First-principles data

r2SCAN+rVV10 gives a free-standing (111) film of 5 cation layers cut from polar orthorhombic (Pca21) Hf0.5Zr0.5O2 (polar axis c, Hf and Zr in alternate planes, with 4 × (O replaced by NH) on each face per 45 Å² cell) (remark: not checked against measurements) a polar displacement ratio u_mid/u_bulk (mid-film component along u_bulk) of 76 %, an abs. IP polar displacement, cations vs. anions, film center of 0.222 angstrom and a polar displacement Δz (cation minus anion) in the central layers of the slab, toward the positive surface of 0.062 angstrom. r2SCAN+rVV10 gives a Pca2_1 ZrO2 (101) slab in vacuum (6 cation layers) (polar axis c, with 3 H2O taken up on each face and 1 × (H⁺ taken off on the positive face and H⁺ added on the negative face) per 37 Å² cell) (remark: not checked against measurements) a polar displacement ratio u_mid/u_bulk (mid-film component along u_bulk) of 106 %, an abs. IP polar displacement, cations vs. anions, film center of 0.207 angstrom and a polar displacement Δz (cation minus anion) in the central layers of the slab, toward the positive surface of 0.227 angstrom. r2SCAN+rVV10 predicts that a Pca2_1 HfO2 (001) slab in vacuum (12 cation layers) (polar axis c, with 2 H2O taken up on each face and 1 × (H⁺ taken off on the positive face and H⁺ added on the negative face) per 26 Å² cell) (remark: not checked against measurements) has a polar displacement ratio u_mid/u_bulk (mid-film component along u_bulk) of 109 %, an abs. IP polar displacement, cations vs. anions, film center of 0.002 angstrom and a polar displacement Δz (cation minus anion) in the central layers of the slab, toward the positive surface of 0.312 angstrom.